Computed values

| formula | symmetry | method | result |
|---|---|---|---|
| CoKO2 | P4_12_12 | r2SCAN+U | maximum altermagnetic splitting ΔE_max 0.27 eV; mean altermagnetic spin-splitting energy ⟨ΔE⟩ 0.039 eV; energy gain of the most stable altermagnetic configuration over the lowest non-altermagnetic one 50.8 meV per magnetic atom |
| Ge2O10V3 | P4_2/mnm | r2SCAN+U | maximum altermagnetic splitting ΔE_max 0.12 eV; mean altermagnetic spin-splitting energy ⟨ΔE⟩ 0.019 eV; energy gain of the most stable altermagnetic configuration over the lowest non-altermagnetic one 1.3 meV per magnetic atom |
| Ni2MoO5 | I41/amd | r2SCAN+U | maximum altermagnetic splitting ΔE_max 0.17 eV; energy gain of the most stable altermagnetic configuration over the lowest non-altermagnetic one 9.3 meV per magnetic atom |
| CoO3Ti | R3c | r2SCAN+U | maximum altermagnetic splitting ΔE_max 0.18 eV; energy gain of the most stable altermagnetic configuration over the lowest non-altermagnetic one 3.7 meV per magnetic atom |